free pair of neutral potassium and krypton atoms, lowest electronic state found, relative to the separated-atom limit
functional: scalar-relativistic PBE0
remark: not checked against measurements
interaction energy (1.2 Å apart): 68.78 eV
interaction energy (1.3 Å apart): 49.98 eV
interaction energy (1.4 Å apart): 36.95 eV
interaction energy (1.5 Å apart): 27.15 eV
interaction energy (1.6 Å apart): 19.93 eV
interaction energy (1.8 Å apart): 10.63 eV

free pair of neutral scandium and silver atoms, lowest electronic state found, relative to the separated-atom limit
functional: scalar-relativistic PBE0
remark: not checked against measurements
interaction energy (2 Å apart): 0.899 eV
interaction energy (2.2 Å apart): -0.436 eV
interaction energy (2.4 Å apart): -1.073 eV

free pair of neutral magnesium and lanthanum atoms, lowest electronic state found, relative to the separated-atom limit
functional: scalar-relativistic PBE0
remark: not checked against measurements
interaction energy (0.25 Å apart): 7182.7 eV
interaction energy (0.3 Å apart): 4775.2 eV
interaction energy (0.35 Å apart): 3279.3 eV
interaction energy (0.4 Å apart): 2298.6 eV
interaction energy (0.45 Å apart): 1657.9 eV
interaction energy (0.5 Å apart): 1231.9 eV

free pair of neutral iron and iodine atoms, lowest electronic state found, relative to the separated-atom limit
functional: scalar-relativistic r2SCAN
remark: not checked against measurements
interaction energy (0.7 Å apart): 654.2 eV
interaction energy (0.8 Å apart): 404.3 eV
interaction energy (0.9 Å apart): 256.8 eV
interaction energy (1 Å apart): 162.5 eV
interaction energy (1.1 Å apart): 102.8 eV
interaction energy (1.2 Å apart): 66.72 eV

an isolated pair of neutral Rb and Y atoms, lowest electronic state found, relative to the separate atoms
functional: scalar-relativistic MP2
remark: not checked against measurements
interaction energy (1.6 Å apart): 24.46 eV
interaction energy (1.8 Å apart): 12.69 eV
interaction energy (2 Å apart): 6.626 eV
interaction energy (2.2 Å apart): 3.780 eV
interaction energy (2.4 Å apart): 2.290 eV
interaction energy (2.6 Å apart): 1.459 eV

free pair of neutral vanadium and lead atoms, lowest electronic state found, relative to the separated-atom limit
functional: scalar-relativistic Hartree-Fock
remark: not checked against measurements; lacks spin-orbit coupling, which matters here
interaction energy (1 Å apart): 196.9 eV
interaction energy (1.1 Å apart): 133.5 eV
interaction energy (1.2 Å apart): 90.71 eV
interaction energy (1.3 Å apart): 61.70 eV
interaction energy (1.4 Å apart): 42.37 eV
interaction energy (1.5 Å apart): 29.27 eV

free pair of neutral aluminum and osmium atoms, lowest electronic state found, relative to the separated-atom limit
functional: scalar-relativistic MP2
remark: not checked against measurements
interaction energy (0.8 Å apart): 286.1 eV

free pair of neutral silicon and hafnium atoms, lowest electronic state found, relative to the separated-atom limit
functional: scalar-relativistic CCSD(T)
remark: not checked against measurements
interaction energy (0.25 Å apart): 9486.4 eV
interaction energy (0.3 Å apart): 6010.9 eV
interaction energy (0.5 Å apart): 1439.7 eV
interaction energy (0.6 Å apart): 783.7 eV
interaction energy (0.7 Å apart): 459.5 eV
interaction energy (0.8 Å apart): 288.0 eV

free pair of neutral vanadium and selenium atoms, lowest electronic state found, relative to the separated-atom limit
functional: scalar-relativistic LDA
remark: not checked against measurements
interaction energy (1.2 Å apart): 41.40 eV
interaction energy (1.3 Å apart): 25.25 eV
interaction energy (1.4 Å apart): 14.16 eV
interaction energy (1.5 Å apart): 6.805 eV
interaction energy (1.6 Å apart): 1.936 eV
interaction energy (1.8 Å apart): -3.232 eV

free pair of neutral xenon and lanthanum atoms, lowest electronic state found, relative to the separated-atom limit
functional: scalar-relativistic MP2
remark: not checked against measurements
interaction energy (0.4 Å apart): 7433.5 eV
interaction energy (0.45 Å apart): 5312.9 eV
interaction energy (0.5 Å apart): 3831.2 eV
interaction energy (0.6 Å apart): 2099.6 eV
interaction energy (0.7 Å apart): 1281.1 eV
interaction energy (0.8 Å apart): 811.9 eV

free pair of neutral iron and tellurium atoms, lowest electronic state found, relative to the separated-atom limit
functional: scalar-relativistic Hartree-Fock
remark: not checked against measurements
interaction energy (0.3 Å apart): 8476.2 eV
interaction energy (0.35 Å apart): 5730.3 eV
interaction energy (0.4 Å apart): 4014.4 eV
interaction energy (0.45 Å apart): 2900.6 eV
interaction energy (0.5 Å apart): 2091.9 eV
interaction energy (0.6 Å apart): 1121.5 eV

free pair of neutral palladium and tungsten atoms, lowest electronic state found, relative to the separated-atom limit
functional: scalar-relativistic r2SCAN
remark: not checked against measurements
interaction energy (0.9 Å apart): 392.8 eV
interaction energy (1 Å apart): 236.1 eV